- WMoCl₆ (tungsten molybdenum chloride) (Fm3̄m): r²SCAN+rVV10 ρ_calc 3.62 g/cm^3, energy relative to competing phases 333 meV per atom, cohesive energy (E_coh) 3.61 eV per atom